First-principles data

Within WC, CaPbAl2O5 in Cm is found to have a harmonic mean of the directional hole effective masses of 1.473 m0. ordered CdS0.5Se0.25Te0.25 in P3m1 was studied in DFT-r2SCAN, where its computed band gap equals 0.41 eV.